Computed values

| Crystal | Space group | Functional | Result |
|---|---|---|---|
| Bi<sub>2</sub>AlTe<sub>2</sub>BrCl<sub>4</sub> | C2/c | hybrid DFT (HSE06) | theoretical band gap 1.55 eV |
| CaNiGe2O6 | C2/c | r2SCAN+U | ΔE<sub>f</sub> -2.16 eV per atom |